Computed values

## PtSnTiS6 (R3), (0001) in-plane biaxial strain of +2.4%, no out-of-plane cell relaxation
rVV10 results
theoretical direct gap Eg,dir: 0.755 eV

## PbZn4S4Te (R3m)
PET-MAD-S 1.6 (machine-learned potential) results
formation energy: -0.7 eV atom⁻¹

## GaSc3LaN5 (R3m)
DFT-r2SCAN results
lowest Γ-point phonon frequency excluding acoustic modes (imaginary reported as negative): 41.88 1/cm
κL perpendicular to c at room temperature: 2.333 W m⁻¹ K⁻¹

## ordered ScAgAl0.25Ga0.75 (Imm2)
MACE-MPA-0 (machine-learned potential) results
remark: doubtful: the cell and its end members may not have kept one structure
formation energy referenced to the P-6m2 phases of ScAgGa and ScAgAl: -0.274 meV per atom

## SnGe2O6 (P-31m)
DFT-PBEsol results
electron effective mass m*: 0.19 m₀

## In2B4As3Sb3 (P3m1)
DFT-r2SCAN results
remark: without LO-TO splitting
highest phonon wavenumber at q = 0 (without LO–TO splitting): 636 1/cm

## PtRh3Mo4 (Cmm2)
DFT-PBEsol results
lowest Γ-point phonon frequency excluding acoustic modes (imaginary reported as negative): 103.5 1/cm
λ: 0.369
electronic mean free path ℓ at room temperature: 8.431 nm

## AcZn2PN4 (I-42m), +0.75% biaxial strain in the (100) plane
PET-MAD-S 1.6+D3(BJ) (machine-learned potential) results
strain energy per atom: 1.007 meV per atom
average of the two in-plane principal stresses (tension taken as positive): 1.716 GPa